Calculated properties

Compound & Case & Method & Remark & Result \\
\hline
clean Cu(111) & reaction HfCp(NMe2)3 → C11H22HfN3* + H* (by C-H scission; HfCp(NMe2)3 = (cyclopentadienyl)tris(dimethylamido)hafnium) at a full inhibitor layer of HCOOH (bound by HCOOH → CHO2* + ½ H2; 6.7 per nm²), 1.48 nm² supercell & rev-vdW-DF2//r2SCAN+rVV10 & not checked against measurements; the inhibitors move aside, over an unknown barrier & reaction energy to the adsorbed products, relative to the separated reactants -0.83 eV \\
amorphous SiO2 with 4.1 OH per nm² & reaction O-H* + SiH3(NiPr2) → O-SiH2(NiPr2)* + H2 (SiH3(NiPr2) = (diisopropylamino)silane), 1.45 nm² cell & r2SCAN+rVV10 & not checked against measurements; one patch of a glass that a learned potential made; the gaseous product is hardly bound there; the slab has a lower form & reaction energy to the adsorbed products, relative to the separated reactants -1.38 eV \\
the reaction Mo(C6H6)2* → Mo(cyclo[CCHCHCHCHCH])(C6H6)* + H* on Mo(111) & - & rev-vdW-DF2 & this method puts whole depositions too far uphill & Δ$_{r}$E for separately adsorbed species -3.91 eV \\
clean W(110) & reaction Ru(EtCp)2 → C14H17Ru* + H* (by C-H scission; Ru(EtCp)2 = bis(ethylcyclopentadienyl)ruthenium), 1.13 nm² supercell & r2SCAN+rVV10 & not checked against measurements & reaction energy to the adsorbed products, relative to the separated reactants -5.04 eV \\
Si$_{0.5}$Ge$_{0.5}$(100)-(2×1) surface, each dimer atom capped by one F & etch step (*Si)2(*SiF)GeF + F2(g) → (*Si)2GeF2 + *SiF2 (F2 breaking the Ge-Si dimer bond), initial Ge site coordination: 1 F at 1.74 Å + 3 Si at 2.40/2.41/2.46 Å, A$_{cell}$ = 1.22 nm² & RPBE//r2SCAN+rVV10 & not checked against measurements; one random arrangement of the alloy & reaction energy referenced to the separated reactants -6.51 eV \\
bare Ru(0001) & reaction C4H9S* → C4H8 + SH* at a full inhibitor layer of butanethiol (bound by BuSH → C4H9S* + ½ H2; 5.7 per nm²), 1.57 nm² cell & rev-vdW-DF2//r2SCAN+rVV10 & r2SCAN+rVV10 missed its lab check on layers' densities and losses; the product isn't quite the equation's & energy change of reaction, with the products still adsorbed 0.69 eV; reaction energy to the separated products 1.07 eV \\
reaction Sc(CH3CH(CH2)CH3)Br2* → Sc(CH3C(CH2)CH3)Br2* + H* on Al/Sc-terminated Al3Sc(111) & - & r2SCAN+rVV10//rev-vdW-DF2 & this method puts whole depositions too far uphill & Δ$_{r}$E for separately adsorbed species -0.10 eV \\
reaction HF* → F* + H* on Si/Ti-terminated C54-TiSi2(131) (axes a < b < c) & - & r2SCAN+rVV10//rev-vdW-DF2 & not checked against measurements & Δ$_{r}$E for separately adsorbed species -1.42 eV \\
GaN (0001) (otherwise H-covered, in-plane strain: +3.0%) & reaction CH3* + H* → CH4(g) (recombinative desorption) at two neighbouring top atoms (Ga-CH3 and Ga-H), 0.75 ML H coverage, 1.11 nm² surface cell & HSE06-D3(BJ)//r2SCAN+rVV10 & not checked against measurements & reaction energy to the separated products 2.20 eV; reaction energy with products still adsorbed 1.86 eV; desorption energy of the volatile product 0.33 eV \\
CH$_{2}$CCHCCH$_{2}$(ads) → CH$_{2}$CCHCCH(ads) + H(ads) on Al-terminated θ-phase CuAl$_{2}$(001) & - & r2SCAN+rVV10//rev-vdW-DF2 & not checked against measurements & Δ$_{r}$E for separately adsorbed species 0.72 eV \\
reaction cyclo[C(CCH)CCHCHCH]* → cyclo[C(C)CCHCHCH]* + CH* on Al/Ni-terminated NiAl(110) & - & r2SCAN+rVV10//rev-vdW-DF2 & not checked against measurements & Δ$_{r}$E for separately adsorbed species 0.64 eV \\
CHCHCH* → C$_{2}$H$_{2}$* + CH* on Si-terminated PtSi(011) (lattice parameters b < a < c) & - & RPBE//rev-vdW-DF2 & not checked against measurements; the surface itself rearranges & Δ$_{r}$E for separately adsorbed species 1.31 eV \\
(111) surface of silicon with one Cl atop every top-layer Si atom & etch step (*Si)SiCl3 + *Si-Cl → *Si-*Si + SiCl4(g), where the two that stay were already bonded before the step (SiCl4 leaving, with a neighbour's Cl; once the site has reacted with 2 HCl), 1.15 nm² surface cell & rev-vdW-DF2//r2SCAN+rVV10 & r2SCAN+rVV10 missed its lab check on desorption; includes the strain of a crowded layer & reaction energy to the separated products -0.05 eV \\
Re(0001) with a terrace F coverage of 8.6 nm⁻² & etch step *ReF5 + *F → ReF6(g) (the Re is an adatom, and takes F from the terrace), 1.05 nm² surface cell & r2SCAN+rVV10 & not checked against measurements; the open-shell product is less sure & reaction energy to the separated products 3.41 eV; energy to desorb the gaseous product 1.95 eV; product desorption energy, starting from its lowest-energy adsorption mode found 2.05 eV \\
disordered RuO2 layer on Ru(0001), with 3.8 OH per nm² (a model of ruthenium's native oxide) & reaction [C6H6N]* + Ru(tmm)(CO)3 → [C6H6N]Ru(tmm)(CO)2* + CO (Ru(tmm)(CO)3 = tricarbonyl(trimethylenemethane)ruthenium) at a full inhibitor layer of aniline (bound by aniline + OH* → C6H6N* + H2O; 3.8 per nm²), less one molecule per cell,, 1.57 nm² cell & rev-vdW-DF2//r2SCAN+rVV10 & not checked against measurements; a spectator ligand has slipped on or left its metal; its electronic state is in doubt; one patch of a glass that a learned potential made & ΔE$_{r}$ for non-interacting reactants going to non-interacting products 1.68 eV \\
Cl-terminated Si(001)-(2×1) under +3.0% biaxial strain & reaction Sn (second layer) + Si (top layer) → Sn (top layer) + Si (second layer) (direct exchange between the top two layers; the two bonded atoms swap places directly, with no adatom or vacancy to help), 2.51 nm² surface cell & r2SCAN+rVV10 & not checked against measurements & reaction energy, E(products) − E(reactants) 0.10 eV \\